Within phonons at Γ and the response to a field (r²SCAN), AgAu₂CuSi₂Te₈Zn₂ [P2, No. 3] is found to have an AMSET input static dielectric constant ε0 of 14.7 and an effective PO phonon energy ħω_PO of 13 meV.

B₁₂SSeZr₈ [P6̄m2, No. 187] was studied in r²SCAN, where its formation enthalpy equals -1.14 eV/atom.

B₁₂Ta₅Tm [Pmmm, No. 47] was studied in PBEsol with the coupling to phonons, where its electronic heat capacity coefficient γel equals 17.26 mJ/(mol K²).

Within r²SCAN+rVV10, PSb [Pnma, No. 62] is found to have a cell volume per atom of 25.1 Å³ per atom.